DFT results

Compound, System, Functional, Remark, Mayer bond order of the developing hydrogen–carbon bond
transition state of the gas-phase reaction MoH2Cp2 + Si(OH)(NH2)3 → MoH2(OSi(NH2)3)Cp + CpH, singlet path; second reactant: a molecular model of a silanol on nitride; surface modeled: silicon nitride, ωB97X-D3(BJ), "another of the model's groups binds in the highest saddle, which may lie too low", 0.48